Computed values

AlBN2 (space group R3m, #160), +0.5% biaxial strain in the (0001) plane
functional: DFT (PBE)
ε_⊥ (normal to the (0001) plane): -0.143 %